1T-SnSSe, +1% equibiaxial strain in (0001) | DFT (LDA) | mean electron effective mass: 0.29 m_e
Mn2Ni2Ta2O9 (P-3c1, #165) | PBE+U | lattice constant a: 5.290 Å | lattice constant c: 14.17 Å
tetragonal TaRu, relaxed from Cmmm | DFT-PBE | calculated band gap: 0.0 eV
RuNi (Cmmm, #65) | DFT-PBE | volume: 13 Å³/atom